Calculated properties

formula, system, method, remark, harmonic wavenumber of the band's lowest mode [cm-1], harmonic wavenumber of the band's highest mode [cm-1]
hydroxylated (101) face of α-cristobalite SiO₂ with 4.9 OH nm⁻² present as single silanols, "band of the Si-O stretch of OH bonded to Si (2 modes per cell) at the reacting site after the step O-HfBr3* + NH3 → O-HfBr2(NH2)* + HBr (earlier: HfBr4 binds at O-H and loses Br as HBr), cell covering 1.6 square nanometres", r2SCAN+rVV10, such values missed their lab check in r2SCAN+rVV10; the product may have lower forms, 970, 978